First-principles data

PBEsol+D3(BJ)-ATM run on RbKAg₂Se₂ in P4mm finished: electron effective mass m* = 0.12 m_0
r2SCAN+D3(BJ)-ATM run on Ba₂CdAl₂O₆ in C2/m finished: electron effective mass m* = 0.37 m_0
PBEsol run on BaZrAs₂O₈ in P3̄m1 finished: electron effective mass m* = 0.61 m_0
LDA run on LiBa₂AgAs₂ in P6̄m2 finished: electron effective mass m* = 0.35 m_0
PBEsol run on HgZn7Te8 in P3m1 finished: electron effective mass m* = 0.06 m_0
PBEsol run on CsLuSTe in R3m finished: electron effective mass m* = 0.42 m_0
r2SCAN+rVV10 run on LiAgTeBr6 in R3 (remark: doubtful) finished: electron effective mass m* = 2.85 m_0
PBEsol run on LuScO₃ in P2₁/m finished: electron effective mass m* = 1.24 m_0
PBEsol run on LaYTl₂Te₂S₂ in P2/m finished: electron effective mass m* = 0.82 m_0
rSCAN run on Sc₂InAlN₄ in C2/m (remark: doubtful) finished: electron effective mass m* = 0.63 m_0
r²SCAN run on ordered PbSe₀.₅S₀.₅ in C2/m (remark: doubtful) finished: electron effective mass m* = 0.16 m_0
PBEsol run on RbBrCl₂ in R3̄m finished: electron effective mass m* = 0.97 m_0